crystal; symmetry; theory; result
rhombohedral ZrSc₂CoO₆; R3; r2SCAN+U; "density 4.78 g/cm^3; formation energy with respect to competing phases 55 meV per atom"
tetragonal Ga₃PdV₄; P-4m2; GGA-PBEsol; formation enthalpy -0.3 eV atom⁻¹